Calculated properties

Crystal & System & Theory & Result \\
\hline
gaseous InMe2(acac)⁺ & doublet, cation of: (acetylacetonato)dimethylindium & ωB97X-D3(BJ) & distance between the central In atom and a coordinating C atom 2.100 Å; distance between the central In atom and a coordinating O atom 2.314 Å; angle between two In–C bonds 157 deg; C–In–O angle 99 deg; angle between two In–O bonds 76 deg \\
gas-phase formation of In(CH$_{3}$)$_{2}$I and SiH$_{2}$ICH$_{3}$ from In(CH$_{3}$)$_{3}$ and SiH$_{2}$I$_{2}$ via ligand exchange & - & ωB97X-D3(BJ) & distance between the In and C atoms of the reacting bond in the first reactant 2.15 Å; MBO of the reacting In–C bond in reactant 1 1.03; net charge on the In atom in reactant 1 by Hirshfeld partitioning 0.60 e; d(Si–I) of the reacting bond in the second reactant 2.41 Å; second-reactant Mayer bond order for the Si–I bond that undergoes reaction 1.18; Hirshfeld charge at the Si center of the second reactant 0.24 e \\
the gas-phase ligand exchange InF3 + Al(CH3)3 → In(CH3)F2 + Al(CH3)2F & - & ωB97X-D3(BJ) & In-C bond length in the first product (bond formed by the reaction) 2.11 Å; In-C Mayer BO (bond formed, product 1) 1.10; q_In (Hirshfeld, product 1) 0.81 e; interatomic distance R(Al-F) of the newly created bond in the second product 1.67 Å; Mayer bond order of the new Al-F bond in the second product 1.06; Hirshfeld charge on Al in the second product 0.65 e \\
gaseous InMe2(NCO) & - & PBE0-D3(BJ) & interatomic distance between the central indium atom and the carbon atom of the ligand 2.130 Å; interatomic distance between the central indium atom and the nitrogen atom of the ligand 2.075 Å; q(In) of the central atom, IAO 1.11 e; QTAIM charge on the central In 1.39 e \\
gaseous [InMe2Br]2 & - & PBE0-D3(BJ) & interatomic distance between the central indium atom and the carbon atom of the ligand 2.134 Å; interatomic distance between the central indium atom and the bromine atom of the ligand 2.730 Å; q(In) of the central atom, IAO 0.87 e; QTAIM charge on the central In 1.29 e; distance between the two central atoms 3.843 Å \\
gaseous [InMe2Cl]2 & - & PBE0-D3(BJ) & interatomic distance between the central indium atom and the carbon atom of the ligand 2.133 Å; interatomic distance between the central indium atom and the chlorine atom of the ligand 2.585 Å; q(In) of the central atom, IAO 0.94 e; QTAIM charge on the central In 1.35 e; distance between the two central atoms 3.734 Å \\
gaseous InMe2(NSi2H6)⁻ & doublet, anion of: (disilylamido)dimethylindium & ωB97X-D3(BJ) & distance between the central In atom and a coordinating C atom 2.213 Å; d(In–N) 2.206 Å; angle between two In–C bonds 113 deg; C–In–N angle 102 deg \\
gaseous InMe(NH2)2 & - & PBE0-D3(BJ) & interatomic distance between the central indium atom and the carbon atom of the ligand 2.139 Å; interatomic distance between the central indium atom and the nitrogen atom of the ligand 2.027 Å; q(In) of the central atom, IAO 1.08 e; QTAIM charge on the central In 1.47 e \\